Computed values

With OFR2, we obtain for Ba3Pt2AuAs3 (R32) (remark: doubtful) a mixing enthalpy with respect to P-6m2 BaAuAs and P-6m2 BaPtAs of -6.079 meV atom⁻¹.